DFT results

| crystal | symmetry | system | functional | remark | result |
|---|---|---|---|---|---|
| tungsten | Pm-3n | silver diffusing interstitially | PBEsol on r²SCAN geometries | the same calculation in r2SCAN missed its lab check | maximum saddle-point energy along the path, referenced to the guest atom on a substitutional site 7.75 eV |
| interstitial hydrogen near the interface of a HfO$_2$ layer on Ga-terminated GaAs(001) | - | 0.1 Å into the amorphous HfO2 from interface 2, the lower cation-terminated (001) face of GaAs against HfO2, bonded to 1 O at charge +1, bonded to 1 Ga + 1 Hf at charge -1 | HSE06 | one site in one model; shallow levels aren't counted | thermodynamically stable charge state for E$_F$ at the GaAs valence band maximum 1 e; q(E$_F$ = E$_{CBM}$), GaAs -1 e |